Computed values

Crystal; Symmetry; System; Method; Result
SnGe5Si8; R3m; -; PBEsol; D(E) averaged from about 0.4 eV below to about 0.4 eV above E_F 0.108 states/eV per atom
Rb3OI; Pm-3m; Te substituting for I, 1 in 7; r²SCAN; "unit-cell parameter a 5.567 Å; average distance from the dopant site to its 12 nearest neighbors 3.825 Å; volumetric strain based on volume per atom -0.472 %"